Within rev-vdW-DF2, H* on Al-terminated Al₃Ti(110) with C preadsorbed at a coverage of 12.1 nm⁻² (lateral cell area: 1.4 nm²) (remark: the surface itself rearranges; the layer rearranges into a lower form than its reference; the layer has a lower arrangement that the search missed; the search may have missed a lower arrangement of the layer; may include a further rebuilding of the surface) is found to have a shortest adsorbate-to-substrate H–Al bond distance of 1.72 Å.